Computed values

BaSrNb2O6 (Fm-3m) was studied in DFT (PBEsol), where its a-axis lattice constant equals 8.100 Å, its mass per unit volume equals 6.334 g/cm³ and its average nearest-neighbor distance ⟨d_NN⟩ equals 2.193 Å.
Within DFT (PBE), ordered Hf0.25Zr0.75C (C2/m) (-3% biaxial strain in the (010) plane) is found to have an a-axis lattice constant of 10.68 Å, a b lattice parameter of 3.376 Å, a cell length c of 5.577 Å, a mass per unit volume of 8.390 g/cm³, an average nearest-neighbor distance ⟨d_NN⟩ of 2.273 Å and a shortest Zr–neighbor distance in the first coordination shell of 2.277 Å.
Within DFT (PBEsol), ordered Sn0.5Ge0.5Te (R-3m) is found to have an a-axis lattice constant of 4.297 Å, a cell length c of 21.15 Å, a mass per unit volume of 6.579 g/cm³ and an average nearest-neighbor distance ⟨d_NN⟩ of 3.007 Å.
NiCo2B (Pnma) (+0.75% biaxial strain in the (001) plane) was studied in DFT (PBEsol), where its a-axis lattice constant equals 5.193 Å, its b lattice parameter equals 6.577 Å, its cell length c equals 4.264 Å, its mass per unit volume equals 8.546 g/cm³, its average nearest-neighbor distance ⟨d_NN⟩ equals 2.016 Å and its shortest Ni–neighbor distance in the first coordination shell equals 2.012 Å.
Ga2NP (P3m1) (+1.2% uniaxial strain along [0001]) was studied in r2SCAN meta-GGA, where its a-axis lattice constant equals 3.506 Å, its cell length c equals 5.906 Å, its mass per unit volume equals 4.872 g/cm³, its average nearest-neighbor distance ⟨d_NN⟩ equals 2.074 Å, its shortest N–neighbor distance in the first coordination shell equals 1.968 Å and its d_max from N to its first coordination shell equals 2.102 Å.
Sn3SSe5 (P3m1) (+2% biaxial strain in the (0001) plane) was studied in PBE+D3(BJ), where its a-axis lattice constant equals 3.889 Å, its cell length c equals 17.49 Å, its mass per unit volume equals 5.678 g/cm³, its average nearest-neighbor distance ⟨d_NN⟩ equals 2.723 Å, its shortest Se–neighbor distance in the first coordination shell equals 2.738 Å and its d_max from Se to its first coordination shell equals 2.746 Å.
Mn3FeP8 (P2/m) was studied in DFT (PBE), where its a-axis lattice constant equals 5.049 Å, its b lattice parameter equals 2.722 Å, its cell length c equals 11.51 Å and its angle β between the conventional lattice vectors a and c equals 90.10 degrees.
ordered Ta0.5Nb0.5N (Pmma) (-0.5% uniaxial strain along [010]) was studied in r2SCAN meta-GGA, where its a-axis lattice constant equals 5.613 Å, its b lattice parameter equals 2.947 Å, its cell length c equals 5.138 Å, its mass per unit volume equals 11.80 g/cm³, its average nearest-neighbor distance ⟨d_NN⟩ equals 2.207 Å and its shortest Ta–neighbor distance in the first coordination shell equals 2.206 Å.